Calculated properties

compound  symmetry  system  theory  theoretical smallest direct gap [eV]  observed
Ge5SiN8  R-3m, #166  -  PBE  2.240  -
3R-MoSSe  R3m, #160  -  PBEsol  1.673  -
cubic SrTiO3  -  -0.8% uniaxial strain along [111]  PW91  2.179  unstrained SrTiO3 (cubic perovskite, Pm-3m): smallest direct gap = 3.75 eV (Γ-Γ)
Pb6S5Se  P-3m1, #164  +3% biaxial strain in the (0001) plane  PBE  0.516  -
fluorite HfO2  -  -  LAK  4.479  HfO2 (phase not stated): smallest direct gap = 5.9 eV
Zn2SeTe  P3m1, #156  -1.5% biaxial strain in the (11-20) plane, other dimensions held  HSE06  1.311  unstrained ZnSe0.5Te0.5 (alloy, F-43m): band gap = 2.12 eV
ZrTiS4  P-4m2  -  LDA+U  0.500  -
spinel ZnIn2O4  Fd-3m  +0.5% biaxial strain in the (001) plane  HSE06@PBE  2.614  -